DFT results

4H-zinc sulphide (10-10), film thickness 6.7 Å | PBE | theoretical band gap: 2.1 eV [experimental value: bulk ZnS (4H, P63mc): band gap = 3.85 eV]